DFT results

formula; symmetry; system; theory; remark; result
stibnite Sb2S3; Pnma; As on Sb's site, on the 4c site with 5 S neighbours at a mean 2.70 Å; r2SCAN+rVV10; -; "closest arsenic–sulfur distance, charge state +2 2.25 Å; off-center displacement of As (charge state +2) 0.41 Å; closest arsenic–sulfur distance, charge state 0 2.25 Å; off-center displacement of As (charge state 0) 0.30 Å; closest arsenic–sulfur distance, charge state -2 2.27 Å; off-center displacement of As (charge state -2) 0.82 Å"
cubic ordered ZnSe0.25S0.75; P-43m, cubic; arsenic interstitial, an ordered alloy; DFT-r2SCAN; the guest may have taken a host atom's site; closest arsenic–sulfur distance, charge state +3 2.33 Å